{"formula": "EuHf(PO4)2", "sg": "C2/m", "xc": "r²SCAN shifted to the HSE06 gap", "threshold energy for direct absorption of 1 per micrometer [eV]": 3.10, "calculated onset energy in excess of the band gap Eg [eV]": 0.08, "threshold energy for direct absorption of 10 per micrometer [eV]": 5.09, "direct contribution to the absorption coefficient at 589 nm [per μm]": 0.00, "η_max of an ideal 0.5 μm thick solar cell (direct transitions only) [%]": 3.5}
{"formula": "Ge2Ta2O7", "sg": "Cmc21", "xc": "r²SCAN shifted to the HSE06 gap", "threshold energy for direct absorption of 1 per micrometer [eV]": 3.79, "calculated onset energy in excess of the band gap Eg [eV]": 0.83, "threshold energy for direct absorption of 10 per micrometer [eV]": 4.34, "direct contribution to the absorption coefficient at 589 nm [per μm]": 0.00, "η_max of an ideal 0.5 μm thick solar cell (direct transitions only) [%]": 0.5}
{"formula": "RbYbO2", "sg": "R-3m", "xc": "r²SCAN shifted to the HSE06 gap", "threshold energy for direct absorption of 1 per micrometer [eV]": 5.05, "calculated onset energy in excess of the band gap Eg [eV]": 0.46, "threshold energy for direct absorption of 10 per micrometer [eV]": 5.12, "direct contribution to the absorption coefficient at 589 nm [per μm]": 0.00, "η_max of an ideal 0.5 μm thick solar cell (direct transitions only) [%]": 0.0}
{"formula": "ZnV2Te2O10", "sg": "P-1", "xc": "r²SCAN shifted to the HSE06 gap", "threshold energy for direct absorption of 1 per micrometer [eV]": 3.31, "calculated onset energy in excess of the band gap Eg [eV]": 0.22, "threshold energy for direct absorption of 10 per micrometer [eV]": 3.47, "direct contribution to the absorption coefficient at 589 nm [per μm]": 0.00, "η_max of an ideal 0.5 μm thick solar cell (direct transitions only) [%]": 2.0}
{"formula": "CaPmReN4", "sg": "P21/m", "xc": "r²SCAN shifted to the HSE06 gap", "remark": "4f levels left out", "threshold energy for direct absorption of 1 per micrometer [eV]": 3.53, "calculated onset energy in excess of the band gap Eg [eV]": 0.47, "threshold energy for direct absorption of 10 per micrometer [eV]": 3.81, "direct contribution to the absorption coefficient at 589 nm [per μm]": 0.00, "η_max of an ideal 0.5 μm thick solar cell (direct transitions only) [%]": 1.4}
{"formula": "PbGaF5", "sg": "I4/m", "xc": "r²SCAN shifted to the HSE06 gap with spin–orbit coupling", "threshold energy for direct absorption of 1 per micrometer [eV]": 6.16, "calculated onset energy in excess of the band gap Eg [eV]": 0.19, "threshold energy for direct absorption of 10 per micrometer [eV]": 6.42, "direct contribution to the absorption coefficient at 589 nm [per μm]": 0.00, "η_max of an ideal 0.5 μm thick solar cell (direct transitions only) [%]": 0.0}
{"formula": "CsRbTl2Br8", "sg": "I-4", "xc": "r²SCAN+rVV10 shifted to the HSE06 gap", "threshold energy for direct absorption of 1 per micrometer [eV]": 3.00, "calculated onset energy in excess of the band gap Eg [eV]": 0.03, "threshold energy for direct absorption of 10 per micrometer [eV]": 3.34, "direct contribution to the absorption coefficient at 589 nm [per μm]": 0.00, "η_max of an ideal 0.5 μm thick solar cell (direct transitions only) [%]": 4.5}
{"formula": "rubidium iodate (RbIO3)", "sg": "R3m", "xc": "r²SCAN shifted to the HSE06 gap", "threshold energy for direct absorption of 1 per micrometer [eV]": 3.98, "calculated onset energy in excess of the band gap Eg [eV]": 0.00, "threshold energy for direct absorption of 10 per micrometer [eV]": 4.47, "direct contribution to the absorption coefficient at 589 nm [per μm]": 0.00, "η_max of an ideal 0.5 μm thick solar cell (direct transitions only) [%]": 0.0}